Calculated properties

| compound | space group | system | functional | remark | result | lab value |
|---|---|---|---|---|---|---|
| MnTe$_2$ | P$\bar{3}$m1 | - | LDA | - | compression modulus 44 GPa | MnTe2 (pyrite, Pa-3): bulk modulus = 32.4 GPa |
| CaS$_3$Sn | R$\bar{3}$c | - | MGGAC | - | calculated VBM–CBM gap 1.16 eV | CaS3Sn (orthorhombic, Pnma): band gap = 1.72 eV (film) |
| Mg$_3$O$_8$Si$_2$Zn | Cm | uniaxial [001] strain of +2% | rigid-ion Morse (force field) | - | average volume per atom 9.2 Å³/atom | - |
| Br$_3$H$_2$ | Fdd2 | - | rVV10 | - | mass density 3.469 g/cm3; b-axis length 23.53 Å; lattice parameter c 14.87 Å | - |
| F$_2$H$_4$P$_2$Sn | C2/m | -1% biaxial strain parallel to (001) | PET-OMAD-S+D3(BJ) (machine-learned potential) | without LO-TO splitting | highest optical phonon frequency at Γ 2404 1/cm | - |
| IrSbTe | Pca21 | - | PBEsol | - | CBM effective mass 0.61 m₀ | - |
| AlGaPSb | I2$_1$2$_1$2$_1$ | - | HSE06 | - | lowest ω$_{opt}$(Γ) (< 0 if imaginary) 87.27 1/cm | - |
| GeSi$_3$ | Cmcm | - | PBEsol | - | calculated min. direct gap 0.446 eV | - |